Simulation summary

Calculations on cubic IrPdZnGa [#216] with MACE-MPA-0 (machine-learned potential) (remark: without LO-TO splitting) yield a top optical phonon of 174 cm-1.
Calculations on CoN [F-43m] (-3% uniaxial strain along [110]) with rSCAN yield a density of states within about 0.2 eV of the Fermi level of 0.685 states/eV per atom and a mean Fermi velocity of 5.169 10⁵ m/s.
With r2SCAN meta-GGA, we obtain for LaInS2 [R-3m] (remark: without LO-TO splitting) a top optical phonon of 238 cm-1.
With r2SCAN+D3(BJ), we obtain for trigonal YGa₄AlAs₆ [#156] an energy of formation of -0.5 eV/atom.